the strontium copper titanium oxide Sr16Cu7TiO28 (P1) was studied in r2SCAN+U, where its shear modulus of elasticity equals 57 GPa and its E equals 144 GPa.

the lead zirconium tin telluride Pb7ZrSn8Te16 (C2/m) was studied in DFT-HSE06, where its calculated band gap Eg equals 0.0 eV.

15R-zinc(II) sulfide was studied in r2SCAN+rVV10, where its E_form equals -1.0 eV atom⁻¹. Measurements on ZnS (F-43m) find a formation enthalpy of -205.98 kJ/mol, or -1.0674 eV/atom (298 K, more stable of two crystalline forms).

A potassium-on-barium substitution in barium molybdenum oxide Ba3Mo2O9 (R-3c) was studied in the study of a defect (r2SCAN, against HSE06's band edges), where its defect formation energy (DFE) with EF at the center of the band gap, under defect-favoring growth conditions equals 0.70 eV.

The (103) surface of Tb2CuAl (P4/mmm) was studied in DFT-r2SCAN (remark: perhaps lowered by a distortion), where its specific surface energy equals 1.3 J m⁻².

Within DFT-r2SCAN, the vanadium rhenium carbide V2ReC (P6_3/mmc) is found to have a magnetization M of 0.0 μ_B/atom.

Within DFT-r2SCAN, LaInO (P4/nmm) is found to have an E_form of -2.3 eV atom⁻¹.

Within DFT-HSE06, BaSrLa4O8 (Pmc21) is found to have an E_form of -3.2 eV atom⁻¹.

Ag2 S2 Si1 Te1 (Imm2) was studied in r2SCAN+rVV10, where its hydrogenic acceptor ionization energy EA equals 94.8 meV, its hydrogenic acceptor radius equals 7.3 Å and its effective static dielectric constant seen by a point charge equals 9.7.

the tin niobium oxide SnNbO4 (Cm) was studied in DFT-HSE06, where its magnetization M equals 0.0 μ_B/atom.

MoGa15Si8Te8 (C2) was studied in r2SCAN+rVV10, where its maximum local magnetic moment equals 0.64 μB, its saturation magnetisation μ_0M_s equals 0.00 T and its energetic preference for ferromagnetism over the lowest-lying alternative ordering equals -1 meV per magnetic atom.

the strontium zirconium phosphide SrZrP2 (R-3m) was studied in r2SCAN+rVV10, where its volume equals 23 Å³/atom.